Calculations on TaMoCo₅Cu in P4/mmm with r²SCAN+SOC yield a N(E) within ~0.2 eV of EF of 0.324 states/eV per atom, a maximum site-projected spin moment of 0.971 Bohr magnetons and a maximum absolute site-resolved orbital moment m_orb of 0.031 Bohr magnetons.